{"formula": "amorphous-phase InGaZnO4", "case": "In atom (bonded to 5 O; to 6 O without the defect; 2.52 Å from the defect) at an O vacancy holding two H (charge +2; as one H on metal and a hydroxyl; the missing O was bonded to 2 In, 1 Ga and 1 Zn; nearest metals Ga at 2.0 Å, In at 2.2 Å, Zn at 2.5 Å, In at 2.5 Å and Zn at 3.2 Å)", "xc": "r2SCAN", "remark": "such values missed their lab check, which had only other elements; a learned potential made the glass", "quadrupole coupling C_Q of ¹¹⁵In [MHz]": 244, "field-gradient asymmetry η": 0.61}